DFT results

Within HSE06 with spin–orbit coupling, conduction electrons in tetragonal ZnInGaSe4 [I-4, no. 82] is found to have a Seebeck coefficient at 600 K and a carrier concentration of 1e+18 cm⁻³ of -349 μV/K, a Seebeck coefficient at 600 K and a carrier concentration of 1e+19 cm⁻³ of -167 μV/K and a Seebeck coefficient at 600 K and a carrier concentration of 1e+20 cm⁻³ of -52 μV/K.